Task: estimate the scalar-relativistic CCSD(T) result for an isolated pair of neutral O and Se atoms (lowest electronic state found, relative to the separate atoms) (remark: not checked against measurements).
Answer: interatomic potential at 0.45 Å 763.9 eV, interatomic potential at 0.5 Å 560.8 eV, interatomic potential at 0.6 Å 321.7 eV, interatomic potential at 0.7 Å 194.4 eV, interatomic potential at 0.8 Å 114.8 eV and interatomic potential at 0.9 Å 64.81 eV

Q: What does scalar-relativistic r2SCAN give for an isolated pair of neutral Na and Ir atoms (lowest electronic state found, relative to the separate atoms) (remark: not checked against measurements; lacks spin-orbit coupling, which matters here)?
A: The interatomic potential at 0.9 Å is 154.0 eV, the interatomic potential at 1 Å is 96.90 eV, the interatomic potential at 1.1 Å is 60.59 eV, the interatomic potential at 1.2 Å is 37.85 eV, the interatomic potential at 1.3 Å is 23.77 eV and the interatomic potential at 1.4 Å is 15.14 eV.

Q: What does scalar-relativistic PBE0 give for a two-atom system of uncharged C and Co in free space (lowest electronic state found, relative to the separate atoms) (remark: not checked against measurements)?
A: The interatomic potential at 0.8 Å is 47.61 eV, the interatomic potential at 0.9 Å is 24.59 eV, the interatomic potential at 1 Å is 11.95 eV, the interatomic potential at 1.1 Å is 4.723 eV, the interatomic potential at 1.2 Å is 0.599 eV and the interatomic potential at 1.3 Å is -1.608 eV.

Task: estimate the scalar-relativistic LDA result for a two-atom system of uncharged F and Al in free space (lowest electronic state found, relative to the separate atoms) (remark: not checked against measurements).
Answer: interatomic potential at 1.4 Å -6.530 eV

Task: estimate the scalar-relativistic PBE0 result for a two-atom system of uncharged Sb and La in free space (lowest electronic state found, relative to the separate atoms) (remark: not checked against measurements).
Answer: interatomic potential at 0.35 Å 10245.2 eV, interatomic potential at 0.4 Å 7131.3 eV, interatomic potential at 0.45 Å 5099.8 eV, interatomic potential at 0.5 Å 3732.8 eV, interatomic potential at 0.6 Å 2047.5 eV and interatomic potential at 0.7 Å 1224.8 eV

Task: estimate the scalar-relativistic CCSD(T) result for a two-atom system of uncharged Fe and La in free space (lowest electronic state found, relative to the separate atoms) (remark: not checked against measurements; less sure, as one determinant describes the pair poorly).
Answer: interatomic potential at 1.5 Å 7.857 eV, interatomic potential at 1.6 Å 3.321 eV, interatomic potential at 1.8 Å -0.011 eV and interatomic potential at 2 Å -1.492 eV

Q: What does scalar-relativistic r2SCAN give for a two-atom system of uncharged H and Os in free space (lowest electronic state found, relative to the separate atoms) (remark: not checked against measurements; lacks spin-orbit coupling, which matters here)?
A: The interatomic potential at 1 Å is 6.054 eV, the interatomic potential at 1.1 Å is 2.097 eV, the interatomic potential at 1.2 Å is -0.316 eV and the interatomic potential at 1.3 Å is -1.741 eV.

Q: What does scalar-relativistic PBE0 give for a two-atom system of uncharged Ru and Ir in free space (lowest electronic state found, relative to the separate atoms) (remark: not checked against measurements)?
A: The interatomic potential at 0.4 Å is 7669.4 eV, the interatomic potential at 0.45 Å is 5319.1 eV, the interatomic potential at 0.5 Å is 3768.0 eV, the interatomic potential at 0.6 Å is 2039.7 eV, the interatomic potential at 0.7 Å is 1171.3 eV and the interatomic potential at 0.8 Å is 681.9 eV.